First-principles data

| crystal | symmetry | system | method | result |
|---|---|---|---|---|
| AgIn₂SbTe₂ | Cmc2₁ | (010) slab, d_slab = 11.8 Å | HSE06 | calculated band gap E_g 1.27 eV |
| Ir2Pt | P-3m1 | (0001) surface, 20.0 Å film | r2SCAN | average nearest-neighbor distance 2.702 angstrom; extent of the slab's atomic coordinates along the surface normal 17.80 angstrom; minimum interatomic distance 2.671 angstrom |
| Na₂UTeO₇ | Ama2 | point defect Pb(Na) (8-fold site), 1 in every 8 substituted | PBEsol | calculated widest DOS gap near the Fermi level E_F 1.975 eV; calculated energy gap between occupied and unoccupied states 0.000 eV |
| BaRhAl₆ | P4/mmm | - | r2SCAN | a 4.368 angstrom; c-axis length 8.591 angstrom |